First-principles data

With HSE06+D3(BJ), we obtain for the (001) surface of rutile MgF2 in P42/mnm (4.6 Å film) a computed energy gap of 7.59 eV. In the lab, bulk MgF2 (P42/mnm) shows a band gap of 12.0 eV.
With PBE+rVV10L, we obtain for the (001) surface of fcc Ir in Fm-3m (5.8 Å film) a work function φ of 5.43 eV. Measurements on the (001) surface of Ir (Fm-3m) find a work function of 5.67 eV (fcc, single crystal, (001) face).
With vdW-DF-cx, we obtain for zinc-blende AlP in F-43m a volume of 20.9 Å³ per atom.
Calculations on a (0001) slab of hexagonal WSi2 in P6422 (6.6 Å slab) with rev-vdW-DF2 yield a work function φ of 4.60 eV. When WSi2 (I4/mmm) is measured, the work function is 4.62 eV.